Calculated properties

formula	symmetry	system	method	remark	result
tetragonal MgYPd5P2 (magnesium yttrium palladium phosphide)	P4/mmm	Va_Pd[0] defect (14-fold site), supercell size: 36 atoms	r2SCAN meta-GGA	-	N(E) within ~0.4 eV of EF 0.270 states/eV per atom
cubic WAl12 intermetallic	Im-3	Pb_Al defect, sublattice concentration 1/24	AM05	-	N(E) within ~0.4 eV of EF 0.320 states/eV per atom
orthorhombic CdIrSn2 intermetallic	Cmcm	-	WC	-	N(E) within ~0.4 eV of EF 0.346 states/eV per atom
trigonal NbMo3SSe7	P3m1	Cl_S defect, sublattice concentration 1/4	rVV10	-	N(E) within ~0.4 eV of EF 0.330 states/eV per atom
cubic Sc2CoGa intermetallic	Fm-3m	-	HSE06 hybrid DFT	not the ground state	N(E) within ~0.4 eV of EF 0.359 states/eV per atom; degree of spin polarisation around EF 0.18 %; largest atomic spin magnetic moment 1.893 μB
monoclinic Mg3Ag2Ga9 intermetallic	C2/m	-	r2SCAN+SOC	doubtful	N(E) within ~0.4 eV of EF 0.250 states/eV per atom
tetragonal Ba2Zn3In4Sn intermetallic	P-4m2	-	r2SCAN meta-GGA	-	N(E) within ~0.4 eV of EF 0.351 states/eV per atom
Mn5PtNi6	Pmmm	neutral Ni vacancy (next to 6 Mn, 4 Ni and 2 Pt), 24-atom cell	DFT (PBEsol)	-	N(E) within ~0.4 eV of EF 1.010 states/eV per atom; degree of spin polarisation around EF 19.25 %; net spin magnetic moment per cell 41.96 μB; largest atomic spin magnetic moment 3.491 μB
trigonal Sr6PtNi intermetallic	P-31c	-	DFT (PBEsol)	-	N(E) within ~0.4 eV of EF 0.636 states/eV per atom
alpha-Ti	P63/mmc	Ga substituting for Ti, 2.08% Ga	HSE06 hybrid DFT	-	N(E) within ~0.4 eV of EF 0.673 states/eV per atom
orthorhombic InRuGa intermetallic	Cmcm	-	OFR2	-	N(E) within ~0.4 eV of EF 0.398 states/eV per atom
Cr3Si-type Nb3Si	-	As_Si defect, sublattice concentration 1/8	DFT (PBEsol)	-	N(E) within ~0.4 eV of EF 1.038 states/eV per atom
orthorhombic Sr2Au5Al5 intermetallic	Pmmm	Ag_Au defect (next to 6 Al), sublattice concentration 1/10	r2SCAN meta-GGA	-	N(E) within ~0.4 eV of EF 0.352 states/eV per atom
hexagonal Nb2Mo3N5 (niobium molybdenum nitride)	P-6m2	-	HSE06 hybrid DFT	-	N(E) within ~0.4 eV of EF 0.362 states/eV per atom
hexagonal Sc3C2Sb	P63/mmc	W_Sc defect (3-fold site), sublattice concentration 1/18	r2SCAN-L	doubtful: the cells may differ in a second way, such as a distortion that only some of them made, so their differences needn't come from the stated change	N(E) within ~0.4 eV of EF 0.345 states/eV per atom
orthorhombic Ta2Nb4CN5	Pmm2	-	TM	-	N(E) within ~0.4 eV of EF 0.311 states/eV per atom
tetragonal TiMnIr2Co2Al2	P-4m2	Ti_Al[0] defect (site 2 of 2), supercell size: 32 atoms	r2SCAN meta-GGA	-	N(E) within ~0.4 eV of EF 0.199 states/eV per atom; degree of spin polarisation around EF 84.40 %; net spin magnetic moment per cell 21 μB; largest atomic spin magnetic moment 3.485 μB
cubic Cs2NbI6 (cesium niobium iodide)	Fm-3m	-	r2SCAN meta-GGA	-	N(E) within ~0.4 eV of EF 0.800 states/eV per atom
tetragonal ordered Mg3In0.5Al0.5	P4/mmm	Sn_Mg defect (next to 4 In and 8 Mg), sublattice concentration 1/24	DFT (PBEsol)	-	N(E) within ~0.4 eV of EF 0.419 states/eV per atom
WMoGe2Si2	Amm2	-	BLYP	-	N(E) within ~0.4 eV of EF 0.190 states/eV per atom
trigonal Zr3RuRh2 intermetallic	P-3m1	Sc_Zr defect (next to 5 Rh and 3 Ru), sublattice concentration 1/18	HSE06 hybrid DFT	-	N(E) within ~0.4 eV of EF 0.668 states/eV per atom
orthorhombic La5Co2Te (lanthanum cobalt telluride)	Fmmm	Al_Co defect, sublattice concentration 1/8	HSE06 hybrid DFT	-	N(E) within ~0.4 eV of EF 0.735 states/eV per atom
orthorhombic Sc2ZrCoCu2Al3	Amm2	Va_Zr[0] defect, supercell size: 36 atoms	N12	-	N(E) within ~0.4 eV of EF 0.869 states/eV per atom
hexagonal Zr6Al2P (zirconium aluminum phosphide)	P-62m	-	AM05	-	N(E) within ~0.4 eV of EF 1.030 states/eV per atom